{"compound": "InTeBr", "space_group": "P3m1", "method": "r2SCAN+rVV10 with independent particles and HSE06's gap", "polarization-dependent absorption edge shift [eV]": 0.54, "IPA optical dielectric constant": 5.81, "theoretical maximum solar cell efficiency for a film 500 nm thick [%]": 15.1, "absorption coefficient at 589 nm [per μm]": 0.00}
{"compound": "Lu2W3O12", "space_group": "Ia-3d", "method": "r2SCANh", "remark": "without LO-TO splitting", "top zone-centre optical mode [cm-1]": 1015}
{"compound": "(116)-oriented Ca2ScPt7P3 surface", "space_group": "I-4m2", "method": "DFT (r2SCAN)", "vacuum work function [eV]": 4.4}
{"compound": "SrOs2RhIrB4", "space_group": "P2", "method": "DFT (r2SCAN)", "computed bandgap [eV]": 0.0}
{"compound": "HfTaB4", "space_group": "P6/mmm", "method": "G₀W₀@r2SCAN", "inelastic lifetime τ of 2 eV electrons in the G0W0 approximation [fs]": 13.7, "electron IMFP at 2 eV (G0W0) [nm]": 10.8, "electron IMFP at 5 eV (G0W0) [nm]": 2.4, "G0W0 quasiparticle lifetime of holes 2 eV below the Fermi level [fs]": 20.7, "inelastic scattering length of holes at 2 eV in the G0W0 approximation [nm]": 18.2}
{"compound": "Pr3Ge2Br", "space_group": "P-3m1", "method": "r2SCAN+rVV10", "elastic shear modulus [GPa]": 28, "E [GPa]": 70}
{"compound": "(10-1)-oriented TlVCl6 surface", "space_group": "C2/c", "method": "r2SCAN+rVV10", "γ_surf [J/m2]": 0.2}
{"compound": "KScTi2O6", "space_group": "R-3", "method": "PBE0", "static k value": 19}
{"compound": "Mg2ScNbO6", "space_group": "R3", "system": "temperature: 300", "method": "Boltzmann equation in PET-MAD, on a structure that the potential relaxed and DFT didn't", "MLIP-BTE ⟨κ_lat⟩ at 300 K [W/mK]": 7.53, "largest principal value of the lattice thermal conductivity tensor at 300 K (machine learning interatomic potential, phonon BTE) [W/mK]": 7.71, "Boltzmann-transport lattice thermal conductivity κl along the poorest-conducting direction at 300 K from a machine-learned force field [W/mK]": 7.18, "ratio of largest to smallest principal lattice thermal conductivity at 300 K from the phonon Boltzmann equation with a machine-learnt potential": 1.07, "average isotopically pure lattice thermal conductivity at 300 K (BTE, machine-learning potential) [W/mK]": 7.57, "mean ratio of phonon linewidth to phonon frequency at 300 K from the Boltzmann equation with MLIP force constants [%]": 1.80}
{"compound": "(110)-oriented Ba2HfTiO6 surface", "space_group": "Fm-3m", "method": "DFT (r2SCAN)", "γ_surf [J/m2]": 1.3}
{"compound": "Zn2AlPN4", "space_group": "I-4", "method": "DFT (r2SCAN)", "density ρ [g cm⁻³]": 4.90, "energy above the lowest-energy combination of other phases [meV per atom]": -34, "atomisation energy per atom [eV per atom]": 4.49}
{"compound": "(013)-oriented MgCu6Ga6 surface", "space_group": "Immm", "method": "DFT (r2SCAN)", "γ_surf [J/m2]": 1.1}